Compound; Space group; experimental value; Functional; Energy of formation [eV per atom]
β-zirconium nitride iodide; -; -; optB86b-vdW; -1.53
Y2CH2; P-3m1; -; optB86b-vdW; -0.64
Nb4AlC2; Cmcm; -; DFT-r2SCAN; -0.55
La5Ge3; P63/mcm; -; DFT-r2SCAN; -0.81
AgCuHgSiTe4; I-4; -; DFT-r2SCAN; -0.14
ordered Mg0.75Cd0.25S; Pmn21; -; DFT-r2SCAN; -1.44
Li3CuO3; P42/mnm; -; r2SCAN+U; -1.64
B20 ruthenium monosilicide; -; RuSi (phase not stated): formation enthalpy = -84.098 kJ/mol; r2SCANh; -0.78
Sc2WC2; C2/m; -; DFT-r2SCAN; -0.54
ZnAlAsS; Pmn21; -; DFT-r2SCAN; -0.80
BaMo2O4(PO4)2; P21/c; -; DFT-r2SCAN; -2.46
Er3Rh3Ga8; Immm; -; DFT-r2SCAN; -0.78
Sr3CaN2Cl2; Cm; -; DFT-r2SCAN; -1.71
Nb5S4; I4/m; -; DFT-r2SCAN; -1.02
scheelite-type potassium periodate; -; formation enthalpy = -467.2 kJ/mol (298 K); DFT-HSE06; -0.62
thorium hexaboride (ThB6); Pm-3m; formation enthalpy = -228 kJ/mol (cubic, 298 K); DFT-r2SCAN; -0.53
Hf3AlC2 MAX phase; -; -; r2SCAN+rVV10; -0.92
MgFeTi4O10; Amm2; -; r2SCAN+U; -3.06
Sr4PtCu3; Pmm2; -; DFT-PBEsol; -0.24
Ba3Pb2BiO9; P-1; -; DFT-r2SCAN; -1.95
ordered ReSe0.5S1.5; P-1; -; r2SCAN+rVV10; -0.62
Ca3Ag4; R-3; -; DFT-r2SCAN; -0.26
Y2NiZn; Amm2; -; DFT-r2SCAN; -0.34
Mg6GaGe2; Immm; -; DFT-PBEsol; -0.20